Q: What does r2SCAN give for Ti2MnFe3 [P6_3/mmc, No. 194]?
A: The magnetic moment is 1.2 μB per atom.

Q: What does HSE06 give for Sr3PbCl8 [I4/mmm, No. 139]?
A: The calculated lowest direct bandgap is 5.74 eV and the calculated band gap including spin-orbit coupling is 4.53 eV.

Q: What does HSE06 give for CuHg2GaSe4 [I-4]?
A: The calculated lowest direct bandgap is 0.49 eV.

Q: What does HSE06 give for chromatite (CaCrO4)?
A: The magnetic moment is 0.0 μB per atom.

Task: estimate the r2SCAN+D4 result for ZrGeTe4 [Cmc2_1, No. 36].
Answer: B0 25 GPa

Q: What does r2SCAN+rVV10 give for Ag2WSe4 [I-42m]?
A: The magnetic moment is 0.0 μB per atom.

Task: estimate the r2SCAN result for Pd5Si2(111) [C2/c, No. 15].
Answer: adsorption energy of intact H2O (r²SCAN) -0.53 eV

Task: estimate the evGW0 from r2SCAN result for Mg3Zr2O7 [I4/mmm].
Answer: smallest direct gap from eigenvalue self-consistent GW0 3.31 eV

Task: estimate the r2SCAN result for LaMg3Sb3(10-10) [P6_3/mmc, No. 194] (remark: on (10−10), O next to Mg, H to Sb).
Answer: energy barrier for dissociating gaseous H2O on the surface (r²SCAN) 0.02 eV, r2SCAN activation energy for dissociation of adsorbed H2O 1.20 eV, transition-state (TS) energy for H2O splitting at the r2SCAN level 0.016 eV and r2SCAN dissociative adsorption energy of H2O (adjacent fragments) -0.34 eV

Task: estimate the GW (G0W0@HSE06) result for Ag2CdSiO4 [I-4, No. 82] (start: HSE06).
Answer: calculated bandgap 2.1 eV

Q: What does HSE06 give for Na2BaSi2O6 [P2_1, No. 4]?
A: The calculated bandgap is 6.2 eV.

Q: What does r2SCAN give for MgCdSe2 [P-4m2]?
A: The ρ_calc is 4.44 g/cm³, the energy relative to competing phases is 5 meV per atom and the atomisation energy per atom is 3.07 eV atom⁻¹.